DFT results

trimanganese silicide (Mn3Si) (Pmmn)
functional: DFT (PBEsol)
remark: doubtful
net magnetic moment: 0.12 μB/atom

Rh2CoSn (I4/mmm), (100) surface, 4.0 Å film
functional: PBEsol+SOC
net magnetic moment: 0.73 μB/atom

D022 VPt3 (I4/mmm), (100) surface plane, 5.8-Å-thick slab
functional: vdW-DF-cx
net magnetic moment: 0.35 μB/atom

CoPd, (0001) film, about 8 Å thick ({111} on the underlying cubic axes)
functional: DFT-LDA
net magnetic moment: 1.01 μB/atom

Br2 Cl4 K2 Mo1 (C2/m)
functional: optPBE-vdW
net magnetic moment: 0.22 μB/atom

RbGdTe4 (P4/nbm), (100) surface, 13.5 Å film
functional: r2SCAN meta-GGA
net magnetic moment: 1.17 μB/atom

Nd1 Se2 Tl1 (R-3m), (11-20) surface plane, 4.2-Å-thick slab
functional: PBEsol+SOC
remark: not the ground state
net magnetic moment: 0.74 μB/atom

Co1 Hf1 In1 Ir1 (F-43m)
functional: r2SCAN meta-GGA
net magnetic moment: 0.26 μB/atom

Al2 Fe8 Si1 (C2/m), (100) surface plane, 5.0-Å-thick slab
functional: DFT (PBEsol)
net magnetic moment: 1.67 μB/atom

CuZrF6 (C2/m)
functional: PBEsol+SOC
net magnetic moment: 0.12 μB/atom

B4 Cr1 Ta1 (P6/mmm), (11-20) surface plane, 6.1-Å-thick slab
functional: DFT (PBEsol)
net magnetic moment: 0.00 μB/atom

RuCo2GeSi2 (P4mm)
functional: TASK
net magnetic moment: 0.30 μB/atom